When the initial uptake of (1-ethyl-1,4-cyclohexadiene)(ethylbenzene)ruthenium after the inhibitor acetylacetone (enol) (100 Pa; a layer with a one-molecule gap in each cell wherever it stays) on clean TiN(100) versus NH<sub>2</sub>/NH-terminated amorphous Si<sub>3</sub>N<sub>4</sub> (4.3 and 4.3 nm⁻², respectively) (precursor pressure at the surface 10 Pa) is calculated with transition-state theory on r2SCAN+rVV10 (no better than guessing on published processes) (remark: this method missed its lab check on sticking probabilities; first steps on ideal surfaces, not a film's selectivity; one patch of a glass that a learned potential made; the slab has a lower form; this approach missed its lab check on selectivity; uptake on Si3N4 is rough; uptake on TiN(100) is rough), the log₁₀ of the uptake-rate ratio of TiN(100) to Si<sub>3</sub>N<sub>4</sub> at 250 °C is -6.5 and the log₁₀ of the uptake-rate ratio of TiN(100) to Si<sub>3</sub>N<sub>4</sub> at 350 °C is -5.9.